DFT (r2SCAN) run on reduced-density amorphous InGaZnO4 (ρ = 5.24 g cm⁻³), Ga atom (with a share of the trapped electrons; neighbours O at 1.91, 1.93 and 1.94 Å; nearest metal Zn at 2.57 Å; 1.86 Å from the defect) at an O vacancy (charge 0; the missing O was bonded to 1 In, 2 Ga and 1 Zn; nearest metals Zn at 1.7 Å, Ga at 1.8 Å, Ga at 1.9 Å, In at 2.5 Å and Zn at 3.7 Å) (remark: a learned potential made the glass) finished: change in atomic-sphere s occupancy Δn_s (same atom, with the defect minus without) = 0.12